First-principles data

1. Ca3ZnO4 (space group Pm-3m): LDA CBM effective mass 0.19 m_e
2. HfSnN2F2 (space group P-4m2): rVV10 CBM effective mass 0.32 m_e
3. KScHf2O6 (space group Amm2): GLLB-SC CBM effective mass 1.88 m_e
4. Zn2SSe (space group Cm): GGA-PBEsol CBM effective mass 0.13 m_e
5. K3TaO8 (space group I-42m), -0.75% biaxial strain in the (001) plane: LDA CBM effective mass 1.47 m_e
6. RbCuO (space group I4/mmm): RPBE CBM effective mass 0.54 m_e
7. Si3Ge3N8 (space group C2): GGA-PBE CBM effective mass 0.34 m_e
8. CdZn4S5 (space group P3m1), -2% biaxial strain in the (0001) plane: GGA-PBE CBM effective mass 0.22 m_e
9. Zn2HfSnO6 (space group R3): GGA-PBEsol CBM effective mass 0.29 m_e
10. InI, sheet: r²SCAN CBM effective mass 0.25 m_e
11. YIn4N5 (space group I4/m), +0.75% biaxial strain in the (001) plane: r²SCAN CBM effective mass 0.12 m_e
12. CdZnIn4O8 (space group F-43m): LDA CBM effective mass 0.18 m_e
13. In2Ga3AlAs6 (space group P1), +2.4% biaxial strain in the (001) plane: r²SCAN CBM effective mass 0.04 m_e
14. Pb2TiSnO6 (space group Pmm2): r²SCAN CBM effective mass 0.65 m_e
15. BaAl2TiO6 (space group P21/m): GGA-PBE CBM effective mass 1.00 m_e
16. BaSrTi2O6 (space group P4/mmm), -0.75% biaxial strain in the (100) plane: GGA-PBEsol CBM effective mass 0.55 m_e
17. Rb3TaNb2O9 (space group Cm), on the lattice of K3TaNb2O9: GGA-PBEsol CBM effective mass 0.48 m_e
18. HfTiO4 (space group C2/m), +1.5% uniaxial strain along [010]: GGA-PBE CBM effective mass 0.84 m_e
19. SnSi4Ge5 (space group I-4), +0.8% uniaxial strain along [001]: GFN1-xTB (tight binding) (remark: doubtful) CBM effective mass 0.30 m_e
20. HfZr3S8 (space group I-42m): GFN1-xTB (tight binding) (remark: doubtful) CBM effective mass 1.95 m_e
21. Al2SeS (space group P-6m2), on the lattice of Ga2SeS: PBE+D3(BJ) CBM effective mass 0.46 m_e
22. MgZnTe2 (space group P3m1), +2.4% biaxial strain in the (0001) plane: LDA CBM effective mass 0.12 m_e
23. La2GeBr2 (space group R-3m): r2SCAN+rVV10 CBM effective mass 0.42 m_e
24. TaSbO5 (space group P2/m): r²SCAN CBM effective mass 0.30 m_e